DFT results

formula  case  theory  remark  result
bromine-doped 2H-MoTe<sub>2</sub> (P63/mmc) at a doping concentration of 1.6×10²¹ cm⁻³ (6.25% of Te sites)  bulk layered crystal, periodic neutral dopants, undoped r2SCAN+rVV10 lattice, site symmetry m, no SOC  r2SCAN on r2SCAN+rVV10 geometries  not checked against measurements; another form is close in energy, and other methods may prefer it; its carriers are neither clearly free nor bound  energy of the conduction valley at K relative to the band edge (undoped host) 0.139 eV; depth of the valence valley at K below the valence band edge (undoped host) 0.071 eV; change on doping in the depth of the valence valley at K below the valence band edge -0.054 eV
2H-MoS<sub>2</sub>:Os (P63/mmc, [Os] = 7.7×10²⁰ cm⁻³, 4.17% of Mo sites)  layered bulk, q = 0 dopants in a periodic supercell, cell fixed at the host r2SCAN+rVV10 lattice, dopant site mm2, spin-orbit coupling not included  HSE06 on r2SCAN+rVV10 geometries  not checked against measurements  energy of the conduction valley at K relative to the band edge (undoped host) 0.001 eV; change on doping in the energy of the conduction valley at K relative to the band edge -0.038 eV